Relaxed structures from a DFT study of O on As's site at the Ga core of the Lomer edge dislocation in GaAs (F-43m)

They can include metastable forms and reference structures, such as a clean host or a free molecule. Learned potentials proposed many of the starting structures, and made any amorphous part.

The defect in the dipole's cell (As279Ga280O, net moment 1 μB), relaxed in r2SCAN:
560
Lattice="19.9079 -20.1493 -2.0116 19.9108 20.1493 1.9971 0 0 16.0337" pbc="T T T"
As 10.615 -5.379 -0.056
Ga 9.405 -1.324 -0.077
Ga 11.827 -1.325 -0.077
Ga 19.946 -17.999 -0.008
As 22.044 -16.566 -0.011
As 18.077 -16.496 -0.006
Ga 24.434 -12.291 -0.012
Ga 20.441 -12.243 -0.008
Ga 16.53 -12.122 -0.013
Ga 12.634 -11.984 0.003
As 26.51 -10.893 -0.013
As 22.456 -10.812 -0.009
As 10.615 -10.686 0.015
As 18.527 -10.749 -0.007
As 14.618 -10.65 -0.019
Ga 8.634 -6.685 0.025
Ga 12.597 -6.684 0.024
Ga 16.502 -6.562 0.002
Ga 20.374 -6.475 -0.005
Ga 24.387 -6.468 -0.008
Ga 28.478 -6.388 -0.01
Ga 32.573 -6.389 -0.011
As 6.728 -5.231 -0.003
As 14.503 -5.231 -0.005
As 18.359 -5.037 -0.003
As 22.323 -5.027 -0.007
As 26.364 -4.978 -0.007
As 34.686 -4.978 -0.012
As 30.525 -4.869 -0.01
Ga 5.553 -0.823 0
Ga 15.678 -0.822 -0.004
Ga 1.537 -0.741 0
Ga 19.695 -0.741 -0.007
Ga 23.733 -0.698 -0.006
Ga 37.318 -0.698 -0.013
Ga 27.806 -0.626 -0.008
Ga 33.244 -0.625 -0.009
Ga 10.615 -4.025 1.947
As 19.547 -19.395 1.999
Ga 18.293 -15.079 1.996
Ga 22.258 -15.143 1.993
As 24.353 -13.752 1.989
As 20.333 -13.665 1.997
As 16.469 -13.504 1.995
Ga 18.537 -9.36 2
Ga 22.464 -9.367 1.996
Ga 26.505 -9.403 1.992
Ga 10.615 -9.337 2.013
Ga 14.632 -9.335 2.005
As 8.604 -8.026 2.021
As 12.626 -8.025 2.019
As 16.582 -7.934 2.002
As 20.476 -7.901 1.998
As 24.471 -7.931 1.995
As 28.509 -7.887 1.993
Ga 6.835 -3.868 1.997
Ga 14.396 -3.868 1.996
Ga 18.171 -3.622 2
Ga 22.139 -3.595 1.997
Ga 26.23 -3.519 1.997
Ga 34.82 -3.519 1.993
Ga 30.526 -3.369 1.995
As 8.785 -2.522 1.972
As 12.446 -2.523 1.973
As 5.115 -2.217 2.001
As 16.116 -2.217 1.998
As 20.056 -2.143 1.999
As 24.064 -2.117 1.999
As 36.986 -2.116 1.992
As 28.223 -2.018 1.997
As 32.827 -2.017 1.996
Ga 8.197 1.879 1.973
Ga 13.035 1.879 1.971
Ga 4.054 2.097 1.999
Ga 17.178 2.098 1.993
Ga 21.195 2.15 1.997
Ga 25.118 2.211 1.998
Ga 35.934 2.212 1.993
Ga 28.791 2.676 2.001
Ga 32.26 2.675 1.997
As 10.616 3.091 1.987
As 6.253 3.444 1.984
As 14.979 3.444 1.982
As 19.096 3.583 1.997
As 23.064 3.653 1.997
As 26.769 3.932 2
As 34.282 3.932 1.996
As 30.526 4.274 2
Ga 8.602 7.713 1.997
Ga 12.632 7.713 1.996
Ga 16.708 7.858 1.997
Ga 20.7 7.906 1.996
Ga 24.611 8.027 1.989
Ga 28.507 8.165 2.001
As 10.617 9.235 1.998
As 14.631 9.256 1.998
As 18.685 9.337 1.997
As 22.614 9.401 1.996
As 26.523 9.499 1.981
Ga 24.64 13.587 2.003
Ga 16.755 13.681 2
Ga 20.767 13.674 2
As 18.819 15.122 1.999
As 22.782 15.112 2
Ga 19.941 -17.992 4.004
As 22.043 -16.564 4
As 18.073 -16.485 4.008
Ga 24.438 -12.295 3.994
Ga 20.447 -12.245 4.002
Ga 16.546 -12.141 4.009
Ga 12.633 -11.981 4.013
As 26.512 -10.895 3.995
As 18.534 -10.754 4.004
As 22.462 -10.815 3.999
As 10.615 -10.677 4.016
As 14.638 -10.678 4.012
Ga 8.627 -6.673 4.014
Ga 12.604 -6.672 4.012
Ga 16.508 -6.565 4.005
Ga 20.379 -6.476 4.002
Ga 24.389 -6.469 3.999
Ga 28.479 -6.389 3.998
Ga 32.572 -6.389 3.997
As 10.615 -5.37 3.953
As 6.72 -5.227 4.002
As 14.51 -5.228 4
As 18.363 -5.038 4.003
As 22.326 -5.027 4.001
As 26.365 -4.978 4.001
As 34.685 -4.978 3.996
As 30.525 -4.869 3.998
Ga 9.398 -1.235 3.972
Ga 11.833 -1.235 3.972
Ga 5.545 -0.822 4.002
Ga 15.686 -0.822 3.998
Ga 1.531 -0.736 4.009
Ga 19.7 -0.736 4.002
Ga 23.735 -0.696 4.004
Ga 37.316 -0.695 3.996
Ga 27.808 -0.623 4.002
Ga 33.243 -0.623 4
As 7.745 0.523 3.992
As 13.485 0.524 3.99
As 3.673 0.697 4.005
As 17.558 0.697 3.999
As 21.593 0.754 4.005
As 25.618 0.832 4.004
As 35.434 0.833 3.999
As 29.281 1.341 4.006
As 31.769 1.341 4.003
Ga 10.617 4.624 3.994
Ga 6.413 4.891 3.995
Ga 14.82 4.891 3.992
Ga 18.883 5.006 4.001
Ga 22.848 5.069 3.999
Ga 26.677 5.304 4.005
Ga 34.374 5.304 4.001
Ga 30.526 5.575 4.003
As 8.584 6.202 3.999
As 12.649 6.202 3.998
As 16.787 6.396 3.998
As 20.808 6.484 4.001
As 24.671 6.645 3.997
As 28.514 6.836 4.007
As 32.537 6.836 4.005
Ga 10.617 10.742 4.003
Ga 14.637 10.746 4.003
Ga 18.678 10.782 4.002
Ga 22.605 10.789 4.003
Ga 26.509 10.814 4.005
As 16.671 12.218 4.003
As 20.664 12.248 4.003
As 24.559 12.215 4.003
As 12.632 12.262 4.004
Ga 22.971 16.527 4.003
Ga 19.003 16.555 4.004
As 21.086 18.006 4.003
Ga 10.615 -4.011 5.931
As 19.55 -19.399 6.006
Ga 18.288 -15.073 6.017
Ga 22.255 -15.14 6.004
As 20.331 -13.662 6.008
As 24.347 -13.744 6.002
As 16.464 -13.495 6.028
Ga 18.536 -9.36 6.008
Ga 22.464 -9.368 6.003
Ga 26.504 -9.403 6
Ga 10.615 -9.335 6.018
Ga 14.629 -9.332 6.016
As 8.607 -8.019 6.017
As 12.623 -8.018 6.016
As 16.581 -7.934 6.008
As 20.477 -7.901 6.006
As 24.471 -7.931 6.003
As 28.509 -7.887 6.001
Ga 6.833 -3.859 5.996
Ga 14.398 -3.859 5.994
Ga 18.173 -3.624 6.005
Ga 22.139 -3.595 6.005
Ga 26.23 -3.52 6.005
Ga 34.82 -3.52 6.001
Ga 30.526 -3.37 6.003
As 8.785 -2.511 5.983
As 12.446 -2.513 5.983
As 5.111 -2.213 6.008
As 16.12 -2.213 6.004
As 20.056 -2.144 6.005
As 24.064 -2.117 6.007
As 36.986 -2.116 6
As 28.223 -2.018 6.005
As 32.827 -2.018 6.004
Ga 8.191 1.9 6
Ga 13.041 1.9 5.998
Ga 4.052 2.097 6.01
Ga 17.181 2.097 6.004
Ga 21.199 2.157 6.009
Ga 25.118 2.214 6.009
Ga 35.934 2.215 6.004
Ga 28.792 2.68 6.011
Ga 32.259 2.68 6.007
As 10.616 3.099 6.003
As 6.245 3.456 6.008
As 14.986 3.455 6.006
As 19.098 3.585 6.008
As 23.068 3.663 6.011
As 26.768 3.936 6.012
As 34.283 3.936 6.008
As 30.525 4.28 6.011
Ga 8.602 7.711 6.004
Ga 12.631 7.711 6.003
Ga 16.703 7.854 6.003
Ga 20.695 7.904 6.006
Ga 24.595 8.008 6.011
Ga 28.508 8.168 6.012
As 10.617 9.234 6.006
As 14.629 9.254 6.006
As 18.679 9.334 6.005
As 22.607 9.396 6.007
As 26.503 9.471 6.012
Ga 24.634 13.585 6.005
Ga 16.753 13.68 6.007
Ga 20.763 13.673 6.007
As 18.815 15.122 6.007
As 22.778 15.111 6.005
As 10.615 -5.401 7.925
Ga 19.946 -17.998 8.01
As 22.043 -16.564 8.008
As 18.076 -16.496 8.014
Ga 24.431 -12.288 8.006
Ga 20.438 -12.242 8.013
Ga 16.517 -12.105 8.036
Ga 12.631 -11.976 8.026
As 26.509 -10.892 8.005
As 22.453 -10.81 8.01
As 10.615 -10.673 8.023
As 18.523 -10.746 8.016
Ga 8.61 -6.681 8.019
Ga 12.621 -6.68 8.017
Ga 16.509 -6.563 8.008
Ga 20.376 -6.476 8.009
Ga 24.387 -6.469 8.007
Ga 28.478 -6.389 8.006
Ga 32.573 -6.389 8.005
As 6.718 -5.221 8.002
As 14.512 -5.222 8
As 18.362 -5.035 8.011
As 22.324 -5.027 8.01
As 26.364 -4.979 8.009
As 34.686 -4.979 8.004
As 30.525 -4.869 8.007
Ga 9.397 -1.25 7.991
Ga 11.834 -1.251 7.991
Ga 5.545 -0.827 8.012
Ga 15.686 -0.827 8.008
Ga 1.534 -0.74 8.017
Ga 19.698 -0.74 8.01
Ga 23.734 -0.698 8.012
Ga 37.317 -0.697 8.005
Ga 27.807 -0.625 8.01
Ga 33.244 -0.624 8.008
As 7.748 0.516 8.014
As 13.482 0.515 8.012
As 3.675 0.694 8.017
As 17.556 0.695 8.01
As 21.59 0.75 8.012
As 25.616 0.83 8.012
As 35.436 0.831 8.007
As 29.281 1.339 8.012
As 31.769 1.339 8.009
Ga 10.616 4.63 8.007
Ga 6.406 4.905 8.011
Ga 14.827 4.905 8.008
Ga 18.886 5.009 8.012
Ga 22.853 5.076 8.02
Ga 26.679 5.307 8.017
Ga 34.372 5.307 8.013
Ga 30.526 5.579 8.017
As 8.583 6.207 8.01
As 12.65 6.207 8.009
As 16.794 6.404 8.011
As 20.81 6.487 8.012
As 24.677 6.654 8.03
As 28.515 6.841 8.019
As 32.536 6.842 8.018
Ga 10.617 10.742 8.011
Ga 14.638 10.746 8.011
Ga 18.678 10.781 8.009
Ga 22.605 10.79 8.01
Ga 26.512 10.817 8.016
As 16.671 12.218 8.011
As 20.664 12.248 8.01
As 24.56 12.216 8.009
As 12.632 12.262 8.012
Ga 22.969 16.525 8.008
Ga 19.003 16.554 8.012
As 21.086 18.006 8.01
As 14.603 -10.624 8.057
Ga 10.616 -3.891 9.736
As 19.55 -19.4 10.014
Ga 18.293 -15.082 10.017
Ga 22.256 -15.141 10.012
As 20.331 -13.665 10.015
As 24.347 -13.744 10.009
As 16.468 -13.509 10.021
Ga 18.519 -9.355 10.02
Ga 22.453 -9.363 10.015
Ga 26.5 -9.401 10.01
Ga 10.615 -9.333 10.019
As 16.561 -7.922 10.019
As 20.46 -7.896 10.017
As 24.463 -7.93 10.012
As 28.507 -7.886 10.01
Ga 6.812 -3.886 10.015
Ga 14.419 -3.887 10.013
Ga 18.166 -3.626 10.017
Ga 22.133 -3.596 10.014
Ga 26.227 -3.521 10.014
Ga 34.823 -3.521 10.009
Ga 30.526 -3.371 10.012
As 8.752 -2.519 10.039
As 12.479 -2.52 10.04
As 5.115 -2.215 10.021
As 16.116 -2.215 10.018
As 20.05 -2.146 10.016
As 24.06 -2.119 10.016
As 36.99 -2.119 10.009
As 28.221 -2.02 10.013
As 32.829 -2.019 10.012
Ga 8.191 1.906 10.015
Ga 13.041 1.906 10.012
Ga 4.053 2.1 10.019
Ga 17.18 2.1 10.012
Ga 21.195 2.151 10.016
Ga 25.119 2.211 10.016
Ga 35.933 2.212 10.012
Ga 28.791 2.675 10.017
Ga 32.26 2.675 10.014
As 10.616 3.102 10.013
As 6.245 3.459 10.015
As 14.987 3.459 10.012
As 19.098 3.584 10.016
As 23.064 3.652 10.017
As 26.769 3.932 10.018
As 34.281 3.932 10.014
As 30.526 4.273 10.016
Ga 8.601 7.715 10.015
Ga 12.633 7.715 10.014
Ga 16.71 7.86 10.015
Ga 20.703 7.907 10.017
Ga 24.623 8.044 10.038
Ga 28.51 8.173 10.024
As 10.617 9.237 10.015
As 14.633 9.257 10.016
As 18.688 9.339 10.016
As 22.617 9.403 10.019
Ga 24.633 13.586 10.009
Ga 16.755 13.68 10.016
Ga 20.765 13.673 10.014
As 18.818 15.122 10.016
As 22.779 15.114 10.013
Ga 14.567 -9.254 10.069
As 8.692 -7.907 10.095
As 12.538 -7.906 10.093
As 26.537 9.525 10.057
Ga 19.945 -17.998 12.018
As 22.043 -16.565 12.015
As 18.076 -16.496 12.02
Ga 24.433 -12.289 12.014
Ga 20.442 -12.243 12.019
Ga 16.536 -12.129 12.02
Ga 12.624 -11.982 12.028
As 26.509 -10.892 12.013
As 18.527 -10.75 12.021
As 22.455 -10.811 12.017
As 10.615 -10.669 12.03
As 14.62 -10.664 12.024
Ga 16.417 -6.568 12.023
Ga 20.333 -6.472 12.02
Ga 24.371 -6.468 12.016
Ga 28.473 -6.389 12.015
Ga 32.577 -6.389 12.014
As 6.847 -5.228 12.028
As 14.383 -5.228 12.027
As 18.292 -5.041 12.022
As 22.295 -5.03 12.018
As 26.354 -4.98 12.018
As 34.696 -4.98 12.013
As 30.525 -4.87 12.015
Ga 9.401 -1.231 12.023
Ga 11.83 -1.231 12.024
Ga 5.545 -0.822 12.025
Ga 15.686 -0.821 12.021
Ga 1.534 -0.739 12.026
Ga 19.697 -0.739 12.019
Ga 23.733 -0.698 12.02
Ga 37.318 -0.697 12.012
Ga 27.806 -0.626 12.018
Ga 33.244 -0.626 12.016
As 7.745 0.522 12.02
As 13.486 0.522 12.017
As 3.674 0.697 12.023
As 17.557 0.697 12.017
As 21.589 0.749 12.02
As 25.617 0.828 12.02
As 35.435 0.829 12.015
As 29.281 1.337 12.021
As 31.769 1.337 12.017
Ga 10.617 4.633 12.018
Ga 6.406 4.906 12.019
Ga 14.827 4.905 12.016
Ga 18.885 5.008 12.02
Ga 22.848 5.067 12.02
Ga 26.681 5.302 12.023
Ga 34.371 5.302 12.019
Ga 30.526 5.57 12.021
As 8.582 6.208 12.019
As 12.65 6.208 12.018
As 16.794 6.405 12.019
As 20.81 6.484 12.019
As 24.672 6.64 12.023
As 28.518 6.834 12.023
As 32.533 6.835 12.022
Ga 10.617 10.744 12.02
Ga 14.642 10.748 12.021
Ga 18.689 10.786 12.021
Ga 22.622 10.794 12.023
As 16.679 12.219 12.02
As 24.581 12.228 12.02
As 12.635 12.263 12.021
As 20.681 12.253 12.021
Ga 22.976 16.523 12.02
Ga 19.009 16.553 12.021
As 21.092 18.003 12.02
Ga 8.914 -6.508 12.102
Ga 12.316 -6.508 12.101
Ga 26.574 10.894 12.069
O 10.615 -5.558 12.32
Ga 10.615 -4.244 13.831
As 8.834 -2.643 13.938
As 12.397 -2.644 13.938
As 19.552 -19.401 14.021
Ga 18.293 -15.081 14.024
Ga 22.256 -15.141 14.02
As 20.331 -13.665 14.022
As 24.347 -13.744 14.017
As 16.468 -13.508 14.024
Ga 18.524 -9.356 14.022
Ga 22.456 -9.364 14.02
Ga 26.501 -9.401 14.017
Ga 14.599 -9.294 14.005
As 8.654 -7.973 14.022
As 12.576 -7.973 14.021
As 16.567 -7.925 14.027
As 20.464 -7.897 14.022
As 24.464 -7.93 14.02
As 28.507 -7.886 14.019
Ga 6.816 -3.867 14.026
Ga 14.416 -3.867 14.024
Ga 18.161 -3.625 14.027
Ga 22.132 -3.596 14.022
Ga 26.227 -3.521 14.022
Ga 34.823 -3.52 14.017
Ga 30.526 -3.371 14.019
As 5.115 -2.208 14.03
As 16.116 -2.207 14.027
As 20.048 -2.148 14.021
As 24.059 -2.119 14.023
As 36.991 -2.119 14.016
As 28.221 -2.02 14.021
As 32.829 -2.02 14.02
Ga 8.187 1.906 14.023
Ga 13.045 1.906 14.02
Ga 4.053 2.099 14.028
Ga 17.179 2.099 14.022
Ga 21.195 2.151 14.024
Ga 25.118 2.21 14.024
Ga 35.934 2.211 14.019
Ga 28.792 2.674 14.026
Ga 32.259 2.673 14.022
As 10.616 3.1 14.018
As 6.244 3.46 14.023
As 14.988 3.46 14.02
As 19.098 3.584 14.023
As 23.065 3.653 14.023
As 26.769 3.93 14.025
As 34.281 3.93 14.022
As 30.526 4.272 14.025
Ga 8.601 7.715 14.023
Ga 12.632 7.715 14.022
Ga 16.709 7.86 14.023
Ga 20.7 7.906 14.023
Ga 24.605 8.02 14.022
Ga 28.517 8.167 14.027
As 10.617 9.237 14.024
As 14.632 9.257 14.024
As 18.686 9.338 14.023
As 22.614 9.4 14.023
As 26.521 9.485 14.024
Ga 24.725 13.581 14.024
Ga 16.772 13.681 14.025
Ga 20.808 13.677 14.025
As 18.846 15.12 14.024
As 22.849 15.108 14.025
Ga 10.615 -9.349 14.052
As 7.773 0.475 15.996
As 13.457 0.475 15.993
As 3.678 0.693 16.031
As 17.553 0.694 16.024
As 21.588 0.748 16.027
As 25.616 0.828 16.027
As 35.436 0.829 16.023
As 29.281 1.337 16.03
As 31.769 1.337 16.027
Ga 10.616 4.629 16.023
Ga 6.406 4.906 16.026
Ga 14.827 4.905 16.023
Ga 18.885 5.008 16.027
Ga 22.848 5.067 16.026
Ga 26.68 5.303 16.029
Ga 34.371 5.303 16.025
Ga 30.526 5.57 16.029
As 8.583 6.207 16.026
As 12.65 6.207 16.025
As 16.794 6.404 16.026
As 20.81 6.484 16.026
As 24.672 6.641 16.026
As 28.518 6.834 16.03
As 32.534 6.835 16.029
Ga 10.617 10.743 16.028
Ga 14.641 10.748 16.028
Ga 18.686 10.785 16.026
Ga 22.617 10.794 16.025
Ga 26.543 10.855 16.005
As 16.677 12.22 16.028
As 24.575 12.224 16.028
As 12.634 12.263 16.03
As 20.677 12.252 16.027
Ga 22.981 16.524 16.029
Ga 19.01 16.554 16.028
As 21.094 18.002 16.026
